With r²SCAN+rVV10, we obtain for a single hydrogen adatom supported on monolayer SnS2 in the 1T phase (remark: may depend on the cell and k-mesh) a distance to the nearest S atom (at the easiest hop's saddle) of 1.67 Å, a height above the clean surface's outermost atom (at the easiest hop's saddle) of 0.37 Å, a Bader charge (at the easiest hop's saddle) of 0.19 e and a magnitude of its Hirshfeld spin moment (at the easiest hop's saddle) of 0.02 μB.

With DD-r²SCAN, we obtain for F on O's site next to Ge on Si's site in alpha-quartz SiO2 in P3221 (in its lowest form at each charge) (remark: its two charges lie on unlike sites or axes; not checked against measurements) a transition level above valence band (0/-1) of 6.55 eV, a pressure coefficient of the transition level's height above the valence band (0/-1) of -98 meV/GPa and a pressure coefficient of the transition level's depth below the conduction band (0/-1) of 227 meV/GPa.

Calculations on a perovskite BaTiO3/BaZrO3 (001) superlattice (1/1 layers, relaxed at zero stress, Pmc2₁, referred to pseudocubic axes, a ≤ b) with DFT (LDA) (remark: not checked against measurements; the cell is polar, so this may be a frozen ferroelectric's response) yield an ionic polarization from formal charges of 17.5 μC/cm².

With HSE06 at r²SCAN's lattice, we obtain for an indium-for-gallium substitution paired with a lithium-for-gallium substitution in wurtzite GaN in P6_3mc (Cs-symmetric defect, net charge -2) a mean distance from Li to 4 N neighbours (for the defect's Li) of 2.025 Å.

Calculations on layered hexagonal AlN co-doped with 4.17 cat% In and 4.17 cat% La, held flat (no applied stress, one SQS realization with cell contents Al44In2La2N48) with r²SCAN+rVV10 (remark: not checked against measurements) yield a lattice constant a of 3.346 Å and a lattice constant c of 4.284 Å.

Calculations on Al(C2H5)2* + CuI* → Al(C2H5)2I* + Cu* on Al/Cu-terminated θ-CuAl2(101) with harmonic transition-state theory on rev-vdW-DF2 (remark: this method missed its lab check on barriers) yield a log10 of the forward rate constant in s⁻¹ (200 °C, per site at unit coverages) of 10.7, a log10 of the forward rate constant in s⁻¹ (300 °C, per site at unit coverages) of 10.9 and a log10 of the forward rate constant in s⁻¹ (400 °C, per site at unit coverages) of 11.0.

With hybrid DFT (HSE06), we obtain for a •N≡Al3 dangling bond with an added F, near the interface of Al2O3 on Al0.25Ga0.75N(0001) (1.3 Å into the Al0.25Ga0.75N from its (000-1) nitrogen-face interface with Al2O3 (interface 2)) (remark: one site in one model; the passivant doesn't stay bonded at the defect; the defect moves or rebonds away from this site) a net spin moment (charge state -2) of 0.00 μB, a length of the F atom's shortest bond, to Al (charge state -2) of 1.945 Å and an intrinsic atomic orbital (IAO) charge of the F atom (charge state -2) of -0.51 e.

Calculations on a zirconium-for-magnesium substitution in ordered Mg0.75Cd0.25Te in P-43m (atomically ordered alloy) with hybrid DFT (HSE06) yield a distance from the Zr atom to its nearest neighbour, Te (charge +2) of 2.76 Å, a displacement of the Zr atom from the lattice site (charge +2) of 0.01 Å, a distance from the Zr atom to its nearest neighbour, Te (charge +1) of 2.83 Å, a displacement of the Zr atom from the lattice site (charge +1) of 0.01 Å, a distance from the Zr atom to its nearest neighbour, Te (charge 0) of 2.86 Å and a displacement of the Zr atom from the lattice site (charge 0) of 0.00 Å.

With PBE0-D3(BJ)//ωB97X-D3(BJ), we obtain for the pre-reaction complex of the gas-phase ligand exchange SnCl2 + SiH(CH3)3 → SnHCl + SiCl(CH3)3 (singlet state) (remark: not checked against measurements) an enthalpy at 298 K relative to the separated reactants of -41.5 kJ/mol.

With RPBE ΔSCF on r²SCAN+rVV10 geometries, we obtain for a C atom (bonded to O and 3 C) of intact adsorbed tBuOH on bare Cu(111) surface (coverage 1.14 × 10¹⁴ cm⁻²) (remark: not checked against measurements; the hole is probably overscreened in this small cell) a core-level C 1s binding-energy shift (relative to C bonded to O and 3 C in gaseous tBuOH, after adding the adsorbate-free surface's work function) of -0.61 eV.

Calculations on Hf0.5Zr0.5O2:Ti (Pca2₁, Ti on 12.5% of cation sites) (in-plane lattice fixed to the polar phase's (111) plane at -2% biaxial strain, most stable orientation of this phase, one Hf14Zr14Ti4O64 special quasirandom structure) with DFT-PBEsol (remark: not checked against measurements) yield a shortest edge of the pseudocubic cell of 4.967 Å, a middle edge of the pseudocubic cell of 4.986 Å and a longest edge of the pseudocubic cell of 5.174 Å.

With r²SCAN+rVV10, we obtain for monolayer HfSSe on monolayer HfS2, Se-Hf-S from the bottom, in AbC CbA stacking (site order bottom to top, uppercase = anion, coherently strained layers) (remark: not checked against measurements) an energy relative to AbC AcB stacking of 64.75 meV per unit cell, an interlayer spacing between the facing atomic planes of 3.668 Å and an electrostatic potential step (vacuum above minus below) of 55.1 mV.

With r²SCAN+rVV10, we obtain for a rhodium-for-cadmium substitution in wurtzite CdSe in P6_3mc (remark: the spin is unsure) a unpaired electrons (charge +2) of 1, a unpaired electrons (charge +1) of 2, a unpaired electrons (charge 0) of 3, a local moment on the Rh atom (charge +2, in its PAW sphere) of 0.59 μB, a local moment on the Rh atom (charge +1, in its PAW sphere) of 1.23 μB and a local moment on the Rh atom (charge 0, in its PAW sphere) of 1.88 μB.

With r²SCAN+rVV10, we obtain for the reaction Si-N + H2S → Si-SH + H-N of one molecule with one Si-N bond in amorphous phase of Si2N2O (one typical site, r(Si–N) = 1.73 Å, CN of attacked Si = 1 O + 3 N, CN of leaving N = 3 Si, θ(Si–N–Si) = 108°, 111° from the reacting bond) (remark: not checked against measurements; a learned potential made the glass) an energy of the molecule beside the bond before it reacts (relative to the free gas and the empty glass) of 0.03 eV.

Calculations on an O atom (bonded to C, and to Ti of the surface; accepting an H bond from O) of intact adsorbed hexafluoroacetylacetone (enol) on bare TiO2 anatase (101) surface (coverage 0.86 × 10¹⁴ cm⁻²) with r²SCAN+rVV10 (remark: at best metastable, as a reacted form is lower) yield a bond length O-C of 1.33 Å, a bond length O-Ti (to the surface) of 1.93 Å, a hydrogen-bond length from H to its acceptor (accepted from O) of 2.21 Å and a height above the adsorbate-free surface's top heavy atom of 1.1 Å.

Calculations on a molybdenum-for-silicon substitution in zircon (ZrSiO4) with DD-RSH-CAM yield an emission width at 300 K (hole capture at charge 0) of 0.80 eV.